Calculated properties

* Cu6AlSi (P4/mmm): DFT-r2SCAN elastic constant (C11) 208 GPa, elastic constant (C12) 133 GPa, elastic constant (C13) 138 GPa, elastic constant (C33) 201 GPa, elastic constant (C44) 96.2 GPa, elastic constant (C66) 95.9 GPa